When EuBi₃ (P4/mmm) is calculated with AM05+U, the density of states N(E) averaged over approximately E_F ± 0.4 eV is 0.530 states/eV per atom and the largest local spin magnetic moment μ_spin is 6.767 μ_B.
We ran PW91 on Ta₃Si₅Ge₈ (Pmm2) and found that its density of states N(E) averaged over approximately E_F ± 0.4 eV is 0.551 states/eV per atom.